Simulation summary

We ran r2SCAN+rVV10 on the reaction SiMe3(OMe) → C4H11OSi* + H* (by C-H scission; SiMe3(OMe) = methoxytrimethylsilane) on clean Cu(111) (lateral cell area: 0.88 nm²) and found that its Bader atomic charge of the Cu atom taking part in the reaction, at the transition state is 0.17 e, its Bader atomic charge of the C atom taking part in the reaction, at the transition state is -0.97 e and its Bader atomic charge of the H atom taking part in the reaction, at the transition state is -0.10 e.